At the HSE06 level, perovskite lutetium chromite (+3% isotropic strain within the (001) plane) (remark: not the ground state) shows a theoretical energy band gap of 4.03 eV.
According to r2SCAN, monoclinic Al3As2Sb [Cm, monoclinic] (+1% isotropic strain within the (001) plane) has an average volume per atom of 25.2 Å³ per atom.
At the PBEsol+D3(BJ) level, MgB2H8 [P-3m1] shows a mean high-frequency relative permittivity of 2.759, a polarization-averaged long-wavelength refractive index of 1.661 and a birefringence Δn (ne − no) of -0.039.
According to optB88-vdW, orthorhombic Si4TaTi2V [Pmm2, orthorhombic] (pressure: 4 GPa) has an electronic density of states near the Fermi level (within about 0.2 eV) of 0.581 states/eV per atom.
At the PET-MAD-S 1.6 (machine-learned potential) level, zinc-blende AlP [F-43m] shows an average volume per atom of 20.5 Å³ per atom.
According to RPBE, rhombohedral ordered HgSe0.5Te0.5 [R3m, rhombohedral] has an average volume per atom of 35.3 Å³ per atom.
At the PBE+D3(BJ) level, trigonal TaTe8Ti3 [P-3m1, trigonal] shows an average volume per atom of 25.0 Å³ per atom.
At the PBEsol level, monoclinic GeO8Si2Zr [Pm, monoclinic] shows a theoretical direct gap Eg,dir of 1.528 eV.
At the LDA level, tetragonal O4S2SnSr2Zr [I4/m, tetragonal] shows an average volume per atom of 16.3 Å³ per atom.
At the MACE-MPA-0 (machine-learned potential) level, monoclinic GeIn2O7Si [Cm, monoclinic] (remark: without LO-TO splitting) shows a top zone-centre optical mode of 1008 cm^-1.
According to PBEsol, orthorhombic ordered Sn0.25Ge0.75O2 [Cmmm, orthorhombic] (fixed SnSi3O8 cell) (remark: doubtful) has a theoretical energy band gap of 2.85 eV.
At the PBE level, tetragonal Ca3Fe8La [P-4m2, tetragonal] shows an average volume per atom of 18.8 Å³ per atom.
According to PET-OMat-S (machine-learned potential), tetragonal MoSi8Ti2V [P4/mmm, tetragonal] has a frequency of the lowest Γ-point optical mode (negative values denote imaginary frequencies) of 102.9 cm^-1.
According to MACE-MPA-0 (machine-learned potential), Rb3K3Ag2O2 [P-4m2] has an E_f of -0.60 eV/atom.
At the r2SCAN level, trigonal CoIrRu2 [P3m1, trigonal] (+2% isotropic strain within the (0001) plane) shows an electronic density of states near the Fermi level (within about 0.4 eV) of 0.949 states/eV per atom, a spin polarization P close to the Fermi level of -15.05 % and a maximum site-projected spin moment of 2.128 Bohr magnetons.
According to revPBE, cubic As4Si3 [I-43d, cubic] has an electronic density of states near the Fermi level (within about 0.4 eV) of 0.279 states/eV per atom.
At the PBEsol level, TaTiSi2 [Cmmm] (-0.8% biaxial strain in the (010) plane) shows an electronic density of states near the Fermi level (within about 0.2 eV) of 0.503 states/eV per atom.
At the PET-MAD-S 1.6 (machine-learned potential) level, GaSn [I-4m2] (remark: without LO-TO splitting) shows a top zone-centre optical mode of 152 cm^-1.
At the SevenNet-l3i5+D3(BJ) (machine-learned potential) level, tetragonal ordered Ca0.5Ba0.5ZrO3 [P4/mmm, tetragonal] shows an average volume per atom of 14.7 Å³ per atom.
At the PBE level, hexagonal Co3Sb3Ti10 [P-62m, hexagonal] shows a maximum site-projected spin moment of 0.000 Bohr magnetons.
At the LDA level, orthorhombic BaO6PbZr2 [Pmm2, orthorhombic] (uniaxial ε_[001] = +3%, ε⊥ = 0) (remark: doubtful) shows a hole effective mass (harmonic mean over directions) of 1.862 m₀ and a uniaxial normal stress (compression negative) of 5.422 GPa.
At the PBEsol level, orthorhombic ScTaVZr [Pmm2, orthorhombic] (+1.5% isotropic strain within the (001) plane) shows a lattice constant a of 3.410 angstrom, a b of 4.538 angstrom, a length of lattice vector c of 4.849 angstrom, a density ρ of 8.147 g cm⁻³, a mean distance to the closest neighbouring atom of 2.865 angstrom and a minimum first-shell distance around V of 2.857 angstrom.
According to HSE06, MgZn3Se4 [P3m1] (+1.5% biaxial strain in the (0001) plane) has a theoretical energy band gap of 2.36 eV.
At the HSE06 level, GeSi7 [P-43m] shows a theoretical energy band gap of 1.00 eV.